Simulation summary

clean Si(100)-p(2×2) with buckled dimers, surface Si atom (bonded to 3 Si, and to Cl of the adsorbate; 0.4 Å below the adsorbate-free surface's top heavy atom; one of 2 alike) beside reacted TaCl5 (split into Cl4Ta (on Si) and Cl (on Si)), surface coverage 0.85 nm⁻²
functional: r2SCAN+rVV10
remark: other products may be lower
d_min(Si–Si): 2.35 Å
maximum Si–Si bond length: 2.44 Å
Si(surface)-Cl(adsorbate) bond distance: 2.08 Å